First-principles data

We ran PBEsol on HSE06 geometries on a Ga vacancy (charge +1; 8.4 Å into the In0.5Ga0.5As from the interface; nearest its centre are As at 0.1 Å, As at 2.4 Å and As at 2.4 Å) in a stack of Al2O3/As-terminated In0.5Ga0.5As(001) (remark: atoms' shifts narrowly missed their lab check; one small model of the interface; the alloy is an ordered stand-in; atoms move off their sites) and found that its mean initial-state In 3d core-electron binding energy shift (ΔCEBE) induced by the defect on 2 atoms lying 4.1 Å from its centre, the lower in value of 2 classes at that radius is 0.15 eV, its defect-induced In 3d XPS binding energy shift in the initial-state approximation, averaged over the 2 atoms forming the higher-valued of 2 sets located 4.1 Å from the center of the defect is 0.23 eV, its defect-induced In 3d BE shift in the initial-state approximation (one atom, 4.2 Å from the defect center) is 0.16 eV, its defect-induced Ga 2p BE shift in the initial-state approximation (one atom, 4.3 Å from the defect center) is 0.16 eV, its defect-induced In 3d BE shift in the initial-state approximation (one atom, 4.3 Å from the defect center) is 0.15 eV and its defect-induced ΔE_B(As 3d) (initial state, averaged over 2 atoms 4.6 Å from the defect center) is 0.26 eV.